Calculated properties

Na2Si2O5 with an amorphous structure, one He atom, at one cell's bottleneck, in a ring of 4 Na, 1 Si and 5 O atoms, centred 1.21 Å from the nearest atom of the undisturbed glass, closest contact He to Na 1.92 Å by transition-state theory on r²SCAN+rVV10 (remark: not checked against measurements; a learned potential made the glass; bonds of the glass change; uncertain by an order of magnitude or more; a real film may be far more permeable) → log_10 of the 25 °C dilute-gas permeability through that cell, expressed in mol s⁻¹ m⁻¹ Pa⁻¹ -23.0, log_10 of the 200 °C dilute-gas permeability through that cell, expressed in mol s⁻¹ m⁻¹ Pa⁻¹ -19.2, log_10 of the 400 °C dilute-gas permeability through that cell, expressed in mol s⁻¹ m⁻¹ Pa⁻¹ -17.2
thermal ALD of Ru on Ru(10-11) from Ru(chd)(CO)3, then O2, then H2, doses: 10 Pa for 2 s then 100 Pa for 10 s then 100 Pa for 10 s, with 5 s purges, chd: 1,3-cyclohexadiene by a mean-field microkinetic model on optB88-vdW//rev-vdW-DF2 (worse than guessing on published processes) (remark: this model missed its lab check; the precursor already loosens a ligand as it lands; the model has no sink for the precursor's carbon, so any that stays limits growth; saturation is unsure, as dense layers rebuild the surface; unlimited, CVD-like growth from an endless supply of gas) → net Ru growth per cycle at 100 °C 7.2 atoms/nm², net Ru growth per cycle at 200 °C 2900 atoms/nm²
O4SiZr (No. 141), La(Zr), net magnetization 1 μB (q = 0), 0 μB (q = -1) by hybrid DFT (HSE06) (remark: depends on the cell's size; from an extrapolated curve; such values missed their lab check) → E_rel (q = -1, from the q = 0 geometry) 1.65 eV, electron–phonon coupling strength (Huang–Rhys factor) in charge state -1, from the geometry of charge state 0 42
layered hexagonal (held flat) GaN with Mg on 16.7% of the cation sites and Hf on 16.7% of the cation sites, clamped to the wurtzite phase's (0001) plane at 0% biaxial strain, one quasi-random Ga32Mg8Hf8N48 cell by DFT (r2SCAN) (remark: not checked against measurements) → energy relative to the wz film 346.3 meV per formula unit
CW2 (No. 162), hafnium diffusing by the vacancy mechanism, substitutional on the W site, paired with V_W by DFT (r2SCAN) → q_Bader(Hf) at the transition state 1.69 e, local magnetic moment on Hf in the transition state 0 μ_B, transition-state relaxation volume 2.2 Å^3, shortest Hf–C separation in the transition-state geometry 2.16 angstrom
α-Al2O3 (R-3c), Ir on Al's site, charge -2, spin 1, about C3 symmetry, nucleus: O with 4 Al at 1.80 to 2.08 Å, 4.25 Å from the atom with the most spin, mean of 3 alike by r²SCAN on HSE06 geometries (remark: this charge is never the stable one) → oxygen-17 quadrupole coupling constant (QCC) -2.15 MHz, Voronoi spin population of the atom 0.003 electrons
Aurivillius-phase Bi2O9SrTa2 (No. 36), Li(i) by r²SCAN with HSE06 band edges (remark: a lower state may be missing) → highest stable defect charge state 1 e, lowest value of q among the stable charge states 0.00 e
reaction Rh(EtCp)(chd)* → Rh(chd)* + (EtCp)* on Rh(111) precovered with 1.3 (EtCp) per nm², 1.57 nm² cell, chd: 1,3-cyclohexadiene by r²SCAN+rVV10//rev-vdW-DF2 (remark: the same calculation in rev-vdW-DF2 missed its lab check on clean surfaces' barriers; the path may rise further; only an estimate, as no saddle converged; the slab's lower magnetic state isn't used) → intrinsic activation energy of the surface step, from the adsorbed reactant 0.49 eV
pristine TiC(100), ordered monolayer of the carboxylic acid C9H18O2 (R-COOH → RCOO* + ½ H2, R = octyl), 3.57 molecules/nm², 1 per cell by BEEF-vdW on rev-vdW-DF2 geometries (remark: not checked against measurements) → energy of reaction per attached molecule starting from the unfunctionalised substrate and the gas (negative if downhill) -1.37 eV, WF of the uncoated surface 4.65 eV
HfSi2 (Cmcm), free-standing 0.47 nm thick (110) film, 8 atomic layers, both faces Si-terminated and cut 0.38 Å above the next Si layer, 300 K, current along [001] by PBEsol on rescaled r²SCAN geometries (remark: not checked against measurements) → Sharvin conductance per unit width with E_F shifted by -0.2 eV 3.73 G₀/nm, Sharvin conductance per unit width with E_F shifted by -0.1 eV 3.99 G₀/nm, Sharvin conductance per unit width with E_F shifted by +0.1 eV 5.12 G₀/nm, Sharvin conductance per unit width with E_F shifted by +0.2 eV 5.02 G₀/nm
AlN, Y(Al)-Ti(Al) complex, charge -1, spin 1, about Cs symmetry, nucleus: Al with 4 N at 1.83 to 1.91 Å, 3.17 Å from the atom with the most spin, mean of 2 alike by r²SCAN on HSE06 geometries → e²qQ/h of ²⁷Al -3.69 MHz, Voronoi spin population of the atom 0.010 electrons
amorphous InGaZnO_x (In/Ga/Zn molar ratio 2/3/1), O atom (bonded to 1 In and 2 Ga; 3.60 Å from the defect) at an O vacancy (charge 0; the missing O was bonded to 1 In and 2 Ga; nearest metals Ga at 1.6 Å, Ga at 1.6 Å, In at 2.3 Å, Ga at 3.5 Å and Ga at 3.8 Å) by DFT (r2SCAN) (remark: such values missed their lab check; a learned potential made the glass) → ¹⁷O quadrupolar coupling constant C_Q 4.29 MHz, asymmetry parameter η of the electric field gradient tensor 0.68